At the RPBE on r2SCAN geometries level, Cr solute in CoSi$_{2}$ (Fm-3m, #225) (rich limits set by the pure elements or spontaneous vacancies, ignoring other compounds) (remark: not checked against measurements) shows an equilibrium E$_{a}$ for interstitial diffusion from the ground-state site, Co-rich of 2.96 eV and an equilibrium E$_{a}$ for interstitial diffusion from the ground-state site, Si-rich of 2.96 eV.